First-principles data

formula  space group  system  theory  remark  result
monoclinic Pt₃Si  C2/m  (110) slab, 13.6 Å thick layer  r²SCAN  -  work function 5.43 eV
ScPt2Si  Cmcm  (110) surface, 10.3 Å film  LDA  doubtful: it includes the strain energy of another functional's geometry  surface energy 2.24 J/m2
tetragonal K₄InBr₅  I4/m  -  r²SCAN  -  hole mass (harmonic mean over directions) 0.785 m_e
orthorhombic Ni₂Cu₅Al  Pbam  neutral copper-site vacancy (VCu) (site 3 of 3), 32-atom supercell, referenced to the pure elements  WC  doubtful: it includes the strain energy of another functional's geometry  formation energy 1.57 eV